Computed values

WLuCa2O6 (space group C2/m)
functional: DFT-PBEsol
computed band gap: 0.00 eV

Sn2BaCs2Te4 (space group C2/m)
functional: DFT (LDA)
computed band gap: 0.58 eV